Relaxed structures from a DFT study of interstitial H at the Ga core of the 90° Shockley partial in GaSb (F-43m)

They can include metastable forms and reference structures, such as a clean host or a free molecule. Learned potentials proposed many of the starting structures, and made any amorphous part.

The defect in the dipole's cell (Ga288HSb288, charge -1), relaxed in r2SCAN:
577
Lattice="21.2393 -21.3152 0.0118 23.7565 21.3152 -0.032 0 0 17.3492" pbc="T T T"
Sb 22.119 -18.207 0.011
Ga 24.596 -17.311 0.01
Sb 24.49 -14.654 0.006
Sb 16.975 -14.636 0.008
Ga 19.486 -13.747 0.011
Ga 26.957 -13.721 0.001
Sb 11.882 -11.095 0.018
Sb 19.446 -11.086 0.007
Ga 21.957 -10.202 0.004
Sb 21.984 -7.544 0.002
Ga 24.492 -6.654 -0.001
Ga 31.918 -6.702 0.014
Ga 9.303 -6.619 0.016
Ga 16.988 -6.643 -0.001
Sb 31.965 -4.051 0.011
Sb 9.213 -3.955 0.019
Sb 17.107 -3.987 -0.003
Sb 24.611 -3.994 -0.005
Ga 4.147 -3.102 0.016
Ga 27.12 -3.096 -0.01
Sb 20.107 -0.548 0.04
Ga 1.229 0.449 0.034
H 17.688 1.442 0.011
Sb 22.852 3.103 -0.007
Sb 38.35 3.065 0.003
Sb 15.485 3.244 0.002
Ga 25.372 4.005 -0.01
Ga 40.847 4.02 -0.012
Sb 33.096 6.605 0.02
Sb 18.054 6.706 0.017
Sb 25.498 6.664 -0.007
Ga 28.017 7.546 -0.002
Ga 35.626 7.525 -0.008
Ga 20.542 7.563 -0.009
Sb 20.574 10.21 -0.002
Sb 28.061 10.21 -0.005
Ga 15.609 11.043 0.021
Ga 23.059 11.109 -0.011
Ga 30.577 11.097 0.01
Sb 23.022 13.765 -0.013
Sb 30.554 13.767 -0.006
Ga 18.053 14.572 -0.018
Ga 25.514 14.657 -0.015
Sb 25.408 17.314 -0.021
Ga 20.402 18.183 -0.019
Sb 3.771 -0.447 0.098
Ga 8.592 0.421 0.076
Ga 33.07 3.911 0.065
Sb 15.583 13.68 0.063
Ga 34.465 -3.262 0.184
Ga 14.873 0.679 0.348
Sb 34.985 -0.682 0.689
Ga 12.624 0.664 1.382
Sb 37.622 -0.655 1.916
Sb 13.234 -3.857 2.002
Sb 11.858 3.162 2.039
Sb 30.627 -11.101 2.142
Ga 13.177 -6.544 2.092
Ga 15.865 -3.029 2.143
Sb 31.105 -0.497 2.118
Sb 23.739 -0.447 2.147
Ga 26.285 0.457 2.094
Ga 42.512 0.473 2.138
Sb 19.145 3.079 2.138
Sb 26.635 3.105 2.147
Ga 7.031 4.051 2.121
Ga 14.27 4.152 2.137
Ga 9.419 7.587 2.095
Sb 21.652 17.289 2.147
Ga 24.12 18.194 2.146
Sb 18.388 -18.191 2.177
Ga 20.879 -17.292 2.181
Sb 20.754 -14.64 2.175
Sb 28.191 -14.625 2.152
Ga 15.658 -13.793 2.178
Ga 23.248 -13.756 2.171
Sb 15.653 -11.106 2.17
Sb 23.204 -11.102 2.168
Ga 33.127 -10.289 2.158
Ga 10.623 -10.16 2.191
Ga 18.178 -10.207 2.18
Ga 25.693 -10.204 2.17
Sb 33.114 -7.663 2.162
Sb 25.716 -7.553 2.166
Sb 10.637 -7.463 2.178
Sb 18.214 -7.537 2.186
Ga 20.747 -6.67 2.185
Ga 28.21 -6.673 2.158
Sb 5.455 -3.968 2.194
Sb 20.871 -4.014 2.188
Sb 28.304 -4.017 2.158
Ga 38.004 -3.27 2.164
Ga 30.798 -3.155 2.184
Ga 23.394 -3.097 2.162
Ga 7.964 -3.022 2.232
Sb 16.418 -0.419 2.215
Ga 18.953 0.405 2.195
Sb 4.594 3.099 2.168
Ga 36.932 3.861 2.164
Ga 21.629 3.995 2.164
Ga 29.203 3.967 2.157
Sb 29.294 6.642 2.159
Sb 36.885 6.57 2.153
Sb 21.76 6.652 2.159
Sb 14.348 6.762 2.173
Ga 31.838 7.506 2.202
Ga 16.841 7.574 2.181
Ga 24.256 7.558 2.161
Sb 16.849 10.203 2.193
Sb 24.302 10.219 2.161
Sb 31.868 10.201 2.176
Ga 19.329 11.086 2.167
Ga 26.805 11.115 2.161
Sb 19.29 13.733 2.166
Sb 26.786 13.778 2.158
Ga 21.762 14.636 2.158
Ga 29.294 14.682 2.165
Sb 23.773 20.853 2.158
Ga 35.588 -6.818 2.272
Ga 5.084 0.456 2.25
Sb 34.287 3.011 2.287
Sb 35.562 -4.187 2.37
Sb 7.674 -0.358 2.418
Ga 33.551 0.445 2.605
Sb 12.673 -0.385 3.895
Ga 12.084 -2.979 4.228
Sb 41.227 -0.464 4.243
Ga 29.878 0.447 4.242
Ga 38.653 0.452 4.199
Ga 10.659 4.113 4.23
Sb 22.128 -18.203 4.348
Sb 16.971 -14.651 4.341
Sb 24.483 -14.658 4.342
Ga 19.484 -13.761 4.342
Ga 26.962 -13.77 4.335
Sb 19.449 -11.101 4.341
Sb 26.909 -11.124 4.333
Ga 29.39 -10.254 4.317
Ga 14.396 -10.155 4.328
Ga 21.961 -10.224 4.341
Sb 21.995 -7.568 4.343
Sb 29.382 -7.622 4.326
Sb 14.414 -7.462 4.301
Ga 31.882 -6.849 4.331
Ga 24.494 -6.659 4.334
Sb 31.884 -4.232 4.327
Sb 24.611 -4.003 4.328
Ga 4.114 -3.118 4.35
Ga 27.115 -3.109 4.324
Sb 27.392 -0.455 4.302
Ga 1.248 0.459 4.327
Sb 15.437 3.095 4.27
Sb 22.863 3.099 4.326
Sb 38.318 3.096 4.317
Sb 8.197 3.225 4.329
Ga 17.933 3.964 4.306
Ga 25.388 4.001 4.318
Ga 40.842 4.005 4.305
Sb 18.034 6.625 4.334
Sb 10.652 6.74 4.255
Sb 25.511 6.667 4.323
Ga 20.521 7.525 4.327
Ga 35.628 7.51 4.333
Ga 13.126 7.601 4.339
Ga 28.033 7.56 4.323
Sb 13.117 10.224 4.342
Sb 20.558 10.179 4.33
Sb 28.086 10.234 4.324
Ga 23.042 11.089 4.33
Ga 30.609 11.144 4.334
Sb 23.009 13.746 4.327
Sb 30.62 13.833 4.326
Ga 18.053 14.596 4.345
Ga 25.499 14.64 4.323
Sb 25.385 17.296 4.317
Ga 20.409 18.2 4.311
Ga 24.605 -17.306 4.351
Sb 11.883 -11.105 4.352
Ga 16.962 -6.603 4.352
Ga 9.389 -6.499 4.356
Sb 39.217 -4.071 4.359
Sb 17.051 -3.932 4.362
Sb 9.414 -3.789 4.36
Ga 19.628 -3.086 4.351
Sb 3.756 -0.459 4.351
Ga 15.173 0.419 4.38
Ga 22.533 0.446 4.354
Sb 30.434 3.064 4.353
Sb 33.091 6.595 4.403
Ga 15.616 11.037 4.37
Sb 15.601 13.663 4.407
Ga 34.294 -3.29 4.535
Sb 19.984 -0.443 4.456
Ga 33.054 3.898 4.462
Ga 8.797 0.66 4.692
Sb 33.81 -0.696 5.056
Ga 11.076 0.646 5.706
Sb 31.162 -0.667 6.26
Sb 37.668 -0.503 6.433
Ga 42.492 0.456 6.418
Sb 11.818 3.14 6.37
Ga 9.427 7.575 6.443
Sb 18.36 -18.204 6.511
Ga 20.858 -17.308 6.515
Sb 20.741 -14.652 6.516
Sb 28.188 -14.616 6.521
Ga 23.239 -13.772 6.514
Ga 15.705 -13.74 6.508
Sb 15.677 -11.07 6.492
Sb 23.194 -11.117 6.513
Sb 30.63 -11.104 6.486
Ga 33.117 -10.252 6.522
Ga 10.623 -10.166 6.521
Ga 18.199 -10.193 6.507
Ga 25.683 -10.222 6.5
Sb 25.7 -7.574 6.504
Sb 33.109 -7.626 6.529
Sb 10.636 -7.47 6.522
Sb 18.233 -7.533 6.503
Ga 20.761 -6.662 6.507
Ga 28.192 -6.711 6.498
Ga 13.174 -6.551 6.494
Sb 28.257 -4.068 6.5
Sb 5.429 -4.003 6.508
Sb 20.884 -4.007 6.5
Sb 13.223 -3.862 6.483
Ga 30.744 -3.267 6.474
Ga 37.963 -3.168 6.507
Ga 7.924 -3.05 6.507
Ga 23.408 -3.101 6.5
Sb 23.756 -0.453 6.507
Ga 26.261 0.475 6.49
Sb 4.593 3.111 6.511
Sb 19.121 3.087 6.496
Sb 26.615 3.12 6.498
Ga 14.31 3.993 6.46
Ga 21.633 3.978 6.495
Ga 29.164 4.005 6.492
Ga 37.039 3.99 6.524
Ga 7.039 4.064 6.525
Sb 14.331 6.646 6.482
Sb 21.753 6.642 6.496
Sb 29.278 6.669 6.502
Sb 36.951 6.659 6.499
Ga 16.82 7.512 6.506
Ga 24.254 7.541 6.493
Ga 31.815 7.545 6.538
Sb 16.842 10.158 6.529
Sb 24.298 10.203 6.495
Sb 31.859 10.226 6.512
Ga 19.323 11.053 6.499
Ga 26.802 11.094 6.494
Sb 19.297 13.7 6.497
Sb 26.774 13.757 6.49
Ga 21.76 14.64 6.493
Ga 29.279 14.653 6.489
Sb 21.655 17.3 6.485
Ga 24.126 18.206 6.485
Sb 23.8 20.868 6.462
Ga 35.594 -6.8 6.58
Sb 35.567 -4.17 6.646
Ga 15.822 -3.004 6.559
Sb 7.337 -0.435 6.613
Ga 4.857 0.449 6.557
Ga 18.683 0.444 6.611
Sb 34.52 3.062 6.632
Sb 16.076 -0.345 6.741
Ga 35.24 0.49 6.938
Sb 11.071 -0.412 8.21
Ga 30.137 0.45 8.538
Sb 14.45 -7.514 8.64
Ga 11.716 -3.005 8.554
Sb 27.557 -0.457 8.59
Sb 41.386 -0.467 8.624
Ga 38.904 0.438 8.553
Sb 30.472 3.093 8.632
Ga 10.692 4.083 8.561
Sb 10.649 6.71 8.607
Ga 13.136 7.547 8.648
Sb 22.117 -18.209 8.687
Ga 24.594 -17.313 8.686
Sb 24.49 -14.657 8.682
Sb 16.975 -14.636 8.683
Ga 19.486 -13.747 8.686
Ga 26.956 -13.721 8.677
Sb 11.883 -11.094 8.693
Sb 19.447 -11.086 8.683
Sb 26.921 -11.08 8.673
Ga 14.408 -10.19 8.667
Ga 21.957 -10.205 8.68
Ga 29.412 -10.209 8.654
Sb 29.427 -7.564 8.668
Sb 21.987 -7.547 8.685
Ga 24.495 -6.656 8.673
Ga 31.917 -6.701 8.688
Ga 9.305 -6.619 8.691
Ga 16.99 -6.639 8.676
Sb 31.965 -4.05 8.686
Sb 39.207 -4.103 8.651
Sb 9.215 -3.955 8.693
Sb 17.112 -3.98 8.676
Sb 24.613 -3.997 8.674
Ga 4.147 -3.103 8.691
Ga 19.669 -3.108 8.676
Ga 27.122 -3.097 8.664
Sb 20.014 -0.462 8.697
Ga 1.228 0.448 8.708
Ga 22.528 0.448 8.654
Sb 8.272 3.105 8.66
Sb 22.85 3.099 8.672
Sb 38.35 3.065 8.678
Sb 15.52 3.228 8.676
Ga 33.071 3.912 8.739
Ga 18.002 4.043 8.673
Ga 25.372 4.006 8.667
Ga 40.846 4.02 8.662
Sb 33.097 6.606 8.694
Sb 18.065 6.679 8.68
Sb 25.497 6.664 8.669
Ga 28.017 7.546 8.673
Ga 35.627 7.526 8.666
Ga 20.548 7.557 8.669
Sb 13.125 10.177 8.656
Sb 20.572 10.206 8.673
Sb 28.061 10.211 8.67
Ga 15.609 11.041 8.695
Ga 23.057 11.105 8.664
Ga 30.578 11.098 8.684
Sb 15.582 13.679 8.738
Sb 23.021 13.762 8.661
Sb 30.555 13.768 8.668
Ga 18.053 14.572 8.656
Ga 25.512 14.655 8.66
Sb 25.407 17.313 8.653
Ga 20.402 18.182 8.656
Sb 3.771 -0.448 8.773
Ga 8.6 0.426 8.757
Ga 34.464 -3.259 8.859
Ga 14.963 0.666 9.029
Sb 34.985 -0.681 9.364
Ga 12.668 0.657 10.016
Sb 37.623 -0.655 10.591
Sb 13.235 -3.858 10.677
Sb 11.883 3.15 10.7
Sb 28.191 -14.625 10.827
Ga 23.248 -13.758 10.846
Sb 15.654 -11.104 10.844
Sb 23.204 -11.104 10.842
Sb 30.627 -11.101 10.817
Ga 33.126 -10.288 10.83
Ga 25.692 -10.203 10.845
Sb 33.113 -7.661 10.836
Sb 25.716 -7.552 10.842
Ga 28.209 -6.672 10.833
Ga 13.178 -6.545 10.769
Sb 28.304 -4.016 10.834
Ga 38.004 -3.27 10.839
Ga 23.39 -3.088 10.834
Ga 15.868 -3.036 10.83
Sb 31.107 -0.496 10.791
Sb 23.736 -0.442 10.819
Ga 26.278 0.457 10.758
Ga 42.512 0.473 10.812
Sb 4.594 3.098 10.843
Sb 19.155 3.068 10.83
Sb 26.636 3.104 10.821
Ga 36.933 3.862 10.839
Ga 29.202 3.967 10.83
Ga 7.031 4.051 10.795
Ga 14.298 4.137 10.817
Sb 21.762 6.65 10.837
Sb 29.293 6.643 10.833
Sb 36.885 6.571 10.828
Sb 14.354 6.75 10.843
Ga 9.419 7.587 10.771
Ga 16.848 7.558 10.849
Ga 24.257 7.558 10.838
Sb 24.302 10.219 10.836
Ga 19.329 11.084 10.842
Ga 26.805 11.115 10.836
Sb 19.289 13.731 10.841
Sb 26.786 13.778 10.832
Ga 21.762 14.634 10.832
Ga 29.294 14.682 10.839
Sb 21.652 17.287 10.822
Ga 24.12 18.193 10.82
Sb 23.772 20.852 10.832
Sb 18.387 -18.191 10.851
Ga 20.877 -17.292 10.856
Sb 20.753 -14.641 10.85
Ga 15.659 -13.792 10.852
Ga 10.623 -10.16 10.866
Ga 18.179 -10.201 10.854
Sb 10.637 -7.463 10.853
Sb 18.216 -7.529 10.863
Ga 35.587 -6.816 10.946
Ga 20.743 -6.642 10.852
Sb 5.455 -3.969 10.868
Sb 20.863 -3.982 10.87
Ga 30.797 -3.154 10.858
Ga 7.963 -3.022 10.906
Sb 16.449 -0.43 10.919
Ga 5.084 0.454 10.925
Ga 21.64 3.992 10.851
Ga 31.837 7.506 10.877
Sb 16.853 10.191 10.859
Sb 31.868 10.201 10.85
Sb 35.561 -4.185 11.046
Ga 18.985 0.389 10.958
Sb 34.287 3.012 10.962
Sb 7.674 -0.359 11.094
Ga 33.551 0.446 11.281
Sb 12.667 -0.383 12.542
Ga 12.082 -2.977 12.899
Sb 41.227 -0.464 12.918
Ga 29.875 0.448 12.911
Ga 38.653 0.453 12.873
Ga 10.67 4.103 12.893
Sb 10.657 6.733 12.924
Sb 22.128 -18.203 13.022
Ga 24.605 -17.306 13.024
Sb 24.483 -14.657 13.016
Sb 16.971 -14.65 13.015
Ga 19.484 -13.759 13.016
Ga 26.962 -13.769 13.01
Sb 11.884 -11.104 13.027
Sb 19.449 -11.099 13.015
Sb 26.908 -11.123 13.008
Ga 29.39 -10.253 12.992
Ga 14.397 -10.152 13.002
Ga 21.96 -10.217 13.01
Sb 21.993 -7.562 13.006
Sb 29.381 -7.621 13.001
Sb 14.418 -7.459 12.976
Ga 31.881 -6.849 13.005
Ga 24.492 -6.653 13.006
Ga 16.966 -6.586 13.027
Ga 9.388 -6.499 13.031
Sb 31.882 -4.232 13.001
Sb 39.217 -4.071 13.033
Sb 24.607 -3.998 13.001
Sb 17.078 -3.916 13.041
Sb 9.413 -3.79 13.033
Ga 4.114 -3.118 13.024
Ga 27.11 -3.106 12.997
Ga 19.643 -2.954 13.007
Sb 3.753 -0.46 13.024
Sb 27.39 -0.452 12.968
Ga 22.455 0.413 12.994
Ga 1.246 0.459 13
Sb 15.443 3.092 12.962
Sb 22.873 3.072 12.999
Sb 30.433 3.065 13.027
Sb 38.318 3.097 12.992
Sb 8.203 3.223 12.998
Ga 17.937 3.969 12.985
Ga 25.383 3.999 12.99
Ga 40.842 4.006 12.98
Sb 18.035 6.628 13.011
Sb 25.512 6.666 12.999
Ga 20.522 7.525 13.003
Ga 35.628 7.511 13.007
Ga 13.129 7.601 13.006
Ga 28.032 7.56 12.997
Sb 13.117 10.224 13.011
Sb 20.558 10.18 13.005
Sb 28.086 10.234 12.998
Ga 15.619 11.032 13.036
Ga 23.042 11.09 13.005
Ga 30.608 11.144 13.008
Sb 23.009 13.747 13.001
Sb 30.619 13.833 13
Ga 18.053 14.596 13.018
Ga 25.499 14.64 12.998
Sb 25.385 17.296 12.991
Ga 20.409 18.2 12.986
Ga 15.159 0.416 13.056
Ga 33.053 3.899 13.137
Sb 33.091 6.595 13.077
Sb 15.602 13.659 13.077
Ga 34.291 -3.289 13.212
Sb 19.903 -0.322 13.29
Ga 8.794 0.657 13.369
Sb 33.804 -0.695 13.735
Ga 11.078 0.647 14.373
Sb 31.154 -0.667 14.933
Sb 11.814 3.141 15.042
Sb 20.879 -4.003 15.134
Ga 30.742 -3.269 15.149
Sb 37.666 -0.503 15.106
Sb 23.757 -0.447 15.141
Ga 42.492 0.457 15.093
Ga 14.296 4.011 15.137
Ga 9.431 7.571 15.113
Sb 23.8 20.869 15.137
Sb 18.36 -18.204 15.185
Ga 20.859 -17.307 15.19
Sb 20.741 -14.651 15.19
Sb 28.19 -14.616 15.194
Ga 23.238 -13.768 15.188
Ga 15.705 -13.739 15.183
Sb 15.677 -11.07 15.167
Sb 23.192 -11.112 15.185
Sb 30.632 -11.106 15.158
Ga 33.118 -10.253 15.193
Ga 10.619 -10.172 15.195
Ga 18.199 -10.191 15.181
Ga 25.681 -10.219 15.174
Sb 25.697 -7.57 15.177
Sb 33.109 -7.626 15.202
Sb 10.629 -7.479 15.196
Sb 18.235 -7.531 15.174
Ga 20.761 -6.653 15.169
Ga 28.19 -6.709 15.172
Ga 13.162 -6.564 15.165
Sb 28.253 -4.066 15.173
Sb 5.428 -4.004 15.183
Sb 13.206 -3.881 15.155
Ga 37.962 -3.168 15.181
Ga 7.924 -3.051 15.181
Ga 23.402 -3.093 15.173
Ga 15.797 -3.036 15.227
Ga 4.853 0.451 15.229
Ga 26.258 0.474 15.155
Sb 4.595 3.112 15.183
Sb 19.148 3.122 15.157
Sb 26.614 3.119 15.17
Ga 21.651 3.988 15.156
Ga 29.161 4.003 15.167
Ga 37.039 3.991 15.199
Ga 7.042 4.064 15.195
Sb 21.76 6.649 15.172
Sb 14.331 6.659 15.152
Sb 29.277 6.667 15.176
Sb 36.951 6.659 15.174
Ga 16.821 7.522 15.183
Ga 24.258 7.548 15.168
Ga 31.813 7.543 15.212
Sb 16.841 10.165 15.2
Sb 24.3 10.208 15.17
Sb 31.856 10.223 15.187
Ga 19.324 11.056 15.174
Ga 26.804 11.097 15.168
Sb 19.298 13.703 15.171
Sb 26.774 13.758 15.164
Ga 21.761 14.642 15.168
Ga 29.279 14.653 15.163
Sb 21.656 17.301 15.16
Ga 24.127 18.206 15.159
Ga 35.595 -6.803 15.251
Sb 35.567 -4.173 15.319
Sb 7.329 -0.438 15.284
Sb 34.519 3.063 15.307
Sb 15.94 -0.39 15.433
Ga 35.238 0.491 15.615
Ga 18.284 0.754 16.05
Sb 11.065 -0.41 16.886
Ga 11.714 -3.003 17.227
Ga 30.133 0.45 17.216
Ga 38.902 0.438 17.227
Ga 10.683 4.081 17.234
Sb 26.921 -11.079 17.346
Ga 14.407 -10.191 17.341
Ga 29.413 -10.21 17.326
Sb 29.427 -7.565 17.341
Sb 14.447 -7.516 17.312
Sb 39.207 -4.102 17.325
Ga 19.68 -3.165 17.333
Sb 27.549 -0.455 17.263
Sb 41.385 -0.466 17.299
Ga 22.572 0.448 17.307
Sb 8.265 3.102 17.332
Sb 30.47 3.092 17.307
Ga 17.982 4.069 17.319
Sb 10.649 6.709 17.281
Ga 13.134 7.552 17.321
Sb 13.124 10.18 17.33
